We ran r2SCAN+rVV10 on Ac₂RaTe₃S₃ (space group No. 59) and found that its width of the transparency window above the lowest plasmon is 0.37 eV, its hyperbolic bandwidth is 2.21 eV, its C* (CIE L*C*h) is 56, its L* is 79, its a* (redness/greenness) is -5 and its CIE b* is 56.
We ran r2SCAN+rVV10 on Au₃CaP₂ (space group No. 194) and found that its width of the transparency window above the lowest plasmon is 0.00 eV, its hyperbolic bandwidth is 0.37 eV, its C* (CIE L*C*h) is 13, its L* is 62, its a* (redness/greenness) is -8 and its CIE b* is -11.